DFT (PBEsol) gives Co4Ir6RuMo (P-1) a mean Mo–neighbor distance (12 nearest neighbors) of 2.609 Å.
DFT (r2SCAN) predicts that Ni14MoV (Imm2) has a mean Mo–neighbor distance (12 nearest neighbors) of 2.499 Å.
DFT (r2SCAN) predicts that Ni12Pt2MoCr (Cmmm) has a mean Mo–neighbor distance (12 nearest neighbors) of 2.561 Å.